Calculated properties

With LDA on r²SCAN+rVV10 geometries, we obtain for a shorted capacitor of polar (Pca21) Hf0.5Zr0.5O2 (001) between Mo(110) electrodes (8 cation planes thick, ordered alloy, bcc Mo strained to fit the film, abrupt single-domain model, polarization counted from cubic fluorite, with 1/2 O added for each outermost cation at its top interface, polarized toward the top interface) (remark: not checked against measurements) an n-type Schottky barrier shift at the top interface with respect to the stoichiometric case of 0.10 eV.

With TASK on r²SCAN+rVV10 geometries, we obtain for tetragonal (P4mm) PbTiO3(001) sandwiched between short-circuited Pt(001) electrodes (17 cation planes thick, ending in TiO2, fcc Pt strained to fit the film, abrupt single-domain model, with Nb in place of all the outermost cations at its top interface, polarized toward the top interface) (remark: not checked against measurements) an n-type Schottky barrier shift at the top interface with respect to the stoichiometric case of 0.48 eV.